Simulation summary

Pb2AsVO6 [P4/mmm]
functional: DFT-PBEsol
formation energy per atom: -1.5 eV/atom

CdZnH2F2 [Cmmm]
functional: DFT-PBEsol
lowest q = 0 optical phonon frequency ν_opt (minus sign if imaginary): -78.68 cm^-1

TaWMoN3 [P3m1]
functional: DFT-PBEsol
formation energy per atom: -0.7 eV/atom

HfPdGe2Si2 [C2], under 5 GPa
functional: DFT (LDA)
computed energy band gap: 0.0 eV

copper gallium oxide [Pna21], -1% (100) biaxial strain
functional: DFT-PBEsol
strain energy: 1.408 meV/atom
direction-averaged in-plane stress σip (positive for tension): -1.951 GPa

In3Al2PSb4 [R3m]
functional: DFT-PBE
cell volume per atom: 32 Å3/atom

sulvanite-type copper tantalum sulfide
functional: PET-OMat-S (machine-learned potential)
cell volume per atom: 21 Å3/atom

γ-silicon nitride [Fd-3m], under biaxial strain of +1.5% in the (001) plane, other dimensions fixed
functional: non-SCC DFTB (tight binding)
strain energy: 2.722 meV/atom
direction-averaged in-plane stress σip (positive for tension): 3.367 GPa

SiWO5 [Pm]
functional: DFT-PBEsol
average nearest-neighbor distance at the 5-coordinate Si site: 1.739 Å

tantalum disulfide, two-dimensional (2D) nanosheet, +2.4% in-plane biaxial strain
functional: DFT-PBEsol
E_vac − EF: 6.0 eV

cubic zirconia, under 4 GPa
functional: rigid-ion Morse (force field)
remark: without LO-TO splitting
top zone-centre optical mode: 728 cm^-1
expt.: ZrO2 (monoclinic, P21/c) at ambient pressure: highest zone-centre phonon = 757 cm⁻¹ (highest Raman-active mode, Raman spectroscopy)

Nb [Im-3m], +0.75% biaxial strain in the (001) plane
functional: DFT-PBEsol
D(E) averaged from about 0.2 eV below to about 0.2 eV above EF: 1.484 states/eV per atom
avg. Fermi velocity vF: 5.684 10⁵ m/s
strain energy: 1.652 meV/atom
direction-averaged in-plane stress σip (positive for tension): 1.811 GPa